Computed values

crystal & case & theory & shortest bond length Co-Co [Å] & longest bond length Co-Co [Å] & bond length Co-C (to the adsorbate) [Å] \\
\hline
Co(0001) (clean surface) & surface Co atom (bonded to 9 Co, and to C of the adsorbate; level with the adsorbate-free surface's top heavy atom; one of 2 alike) beside intact adsorbed C2H4, surface coverage 1.19 nm⁻² & r2SCAN+rVV10 & 2.41 & 2.52 & 2.24 \\